DFT results

Compound  Symmetry  Theory  Effective electron mass at 3° to the [101] direction [m_0]  Conduction-band effective mass along the [10−1] axis [m_0]  Electron effective mass me* along the b direction [m_0]
NaSeO2  P2/c, No. 13  r2SCAN+rVV10  0.36  8.0  14